We ran HSE on a pair of neighbouring O_Se substitutional defects in the same plane of a free-standing 2H-MoSe2 monolayer (remark: a lower bound, as the guest's own compounds aren't counted; not checked against measurements) and found that its formation energy when neutral (Mo-rich, with O from O2 gas) is -4.54 eV and its formation energy when neutral (Se-rich, with O from O2 gas) is -2.23 eV.